Calculated properties

AgLuMg$_2$ (F$\bar{4}$3m) | PET-OMAD-S (machine-learned potential) | bulk modulus K 54 GPa
BeMgSe$_2$ (I$\bar{4}$2d) | HSE06 hybrid DFT | theoretical E$_g$ 3.68 eV
Bi$_2$Ca$_2$Sr$_2$S (I4/mmm) | DFT-LDA | mean atomic volume 31.8 Å³ per atom
Cd5Se3Te2 (Imm2), on the lattice of Hg5Se3Te2 | Stillinger-Weber (force field) | lowest zone-center optical phonon frequency (negative if imaginary) 51.78 cm-1
PtB (Cmcm) | r2SCAN+rVV10 | electronic density of states near the Fermi level (within about 0.2 eV) 0.326 states/eV per atom | mean Fermi velocity ⟨v$_F$⟩ 6.027 10⁵ m/s
SiGe$_3$ (R3m) | GFN1-xTB (tight binding) (remark: without LO-TO splitting) | highest-frequency Γ mode without LO–TO splitting 323 cm-1
MoPAs (C2/m) | DFT-LDA | lowest zone-center optical phonon frequency (negative if imaginary) 155.4 cm-1
HgLi$_2$SiSe$_4$ (I$\bar{4}$) | PET-MAD-S 1.6 (machine-learned potential) | mean atomic volume 24.5 Å³ per atom
GaCuPdIr (F$\bar{4}$3m), at 5 GPa | DFT-LDA | mean atomic volume 12.7 Å³ per atom
In$_3$Cu$_2$La (P6/mmm) | optB86b-vdW | electronic density of states near the Fermi level (within about 0.2 eV) 0.396 states/eV per atom
Cd5MgSTe5 (P3m1) | GGA-PBEsol | electron effective mass 0.09 m_e
ZnMg$_4$O$_5$ (R$\bar{3}$m) | PET-OMAD-S (machine-learned potential) | mean atomic volume 9.4 Å³ per atom